vdW-DF3-opt1 gives Hf2CCd (R3m) an E_f of -0.61 eV/atom.
GGA-PBEsol predicts that Sn2CaSe3 (Immm, orthorhombic) has an E_f of -0.96 eV/atom.
rVV10 predicts that Cu2TeBr6 (R-3, rhombohedral) has a modulus of rigidity (Hill average) of 8.04 GPa, a polycrystalline Young's modulus (Hill) of 21.32 GPa, an elastic tensor component C11 of 41.18 GPa, an elastic tensor component C12 of 18.68 GPa and an elastic tensor component C13 of 11.30 GPa.
GGA-PBEsol gives CoFeCrSi (F-43m, cubic) an E_f of -0.34 eV/atom.
r²SCAN+D3(BJ) predicts that Al4S4TeSe (Cm, monoclinic) has a Se–neighbour distance averaged over the 3 closest atoms of 2.491 angstrom and a Te–neighbour distance averaged over the 3 closest atoms of 2.672 angstrom.
r²SCAN+SOC predicts that half-Heusler NbIrGe (F-43m) has a hole conductivity effective mass (directional harmonic mean) of 0.990 m₀.
evGW@r²SCAN gives RbLaAu2Br6 (R3) a theoretical E_gap of 1.71 eV.
GGA-PBEsol predicts that SnPbBa2Se3S (Pm, monoclinic) (+1% uniaxial strain along [001]) has a min. optical phonon freq. at Γ (imag. as negative) of 34.65 1/cm.